monoclinic AlAu8Pd2 in C2/m, (100) slab, 20.7 Å film / r²SCAN / density of states within about 0.2 eV of the Fermi level 0.357 states/eV per atom
tetragonal InNi2Mg in P4/mmm, neutral antisite Mg on the Ni sublattice, 32-atom cell / r2SCAN+rVV10 / density of states within about 0.4 eV of the Fermi level 0.497 states/eV per atom
scheelite-type VYO4, La on the vanadium site, 1 in 4 / PBEsol+U / net spin moment of the cell 2 μB / largest spin moment on one atom 0.516 μB
tetragonal Al2VTi in P4/mmm, (110) slab, 7.7 Å film / TM / density of states within about 0.2 eV of the Fermi level 0.866 states/eV per atom